Simulation summary

r2SCAN gives O9 S2 Zn3 (P21/m, no. 11) (remark: has imaginary modes) an electronic permittivity of 2.81, an ionic permittivity of 7.09, a refractive index of 1.68, a birefringence of 0.020, a reflectance below the gap of 0.064 and an electronic polarisability of 15.5 Å³ per formula unit.
r2SCAN+U predicts that Ni1 O3 Sr1 (P63mc, no. 186) has an electronic permittivity of 5.57, an ionic permittivity of 14.2, a refractive index of 2.36, a birefringence of 0.695, a reflectance below the gap of 0.164 and an electronic polarisability of 8.63 Å³ per formula unit.
r2SCAN gives F5 K1 Na1 Nb1 O1 (P4/nmm, no. 129) an electronic permittivity of 2.04, an ionic permittivity of 3.35, a refractive index of 1.43, a birefringence of 0.052, a reflectance below the gap of 0.031 and an electronic polarisability of 9.16 Å³ per formula unit.
HSE06 gives NbOBr2 (C2) an electronic permittivity of 5.18, a refractive index of 2.28, a birefringence of 0.563, a reflectance below the gap of 0.152 and an electronic polarisability of 12.7 Å³ per formula unit.
HSE06 gives B2 O16 Pd1 S4 (P-1, no. 2) an electronic permittivity of 2.57, a refractive index of 1.60, a birefringence of 0.145, a reflectance below the gap of 0.054 and an electronic polarisability of 23.0 Å³ per formula unit.
r2SCAN predicts that B1 Mg1 O4 Y1 (Pnma, no. 62) has an electronic permittivity of 3.08, an ionic permittivity of 17.5, a refractive index of 1.76, a birefringence of 0.025, a reflectance below the gap of 0.075 and an electronic polarisability of 7.85 Å³ per formula unit.
HSE06 gives As1 Ga1 Si1 Te1 (P3m1, no. 156) an electronic permittivity of 9.26, a refractive index of 3.04, a birefringence of 0.485, a reflectance below the gap of 0.255 and an electronic polarisability of 18.4 Å³ per formula unit.
r2SCAN+U and HSE06 predicts that Mg1 Mn4 O8 (Pc, no. 7) has an electronic permittivity of 4.88, an ionic permittivity of 6.40, a refractive index of 2.21, a birefringence of 0.194, a reflectance below the gap of 0.142 and an electronic polarisability of 19.3 Å³ per formula unit.